Computed values

heavily doped Si (Fd-3m) with Be substituting for 1.56% of the host atoms (7.7×10²⁰ cm⁻³) (neutral dopants on a regular lattice, r2SCAN cell of the dopant-free crystal) was studied in r2SCAN meta-GGA (remark: not checked against measurements), where its theoretical change in the band gap from the dopants' lattice strain alone equals -0.009 eV.